* Sr2CoO3F [P4/nmm]: r2SCAN net magnetization 0.00 μB/atom
* MnSnO4 [P2/c]: r²SCAN+U net magnetization 0.00 μB/atom
* LiCuCr2Se4 [R3m]: r²SCAN+rVV10 net magnetization 0.75 μB/atom
* CaPt2O4 [P4_2/mmc]: PBEsol net magnetization 0.00 μB/atom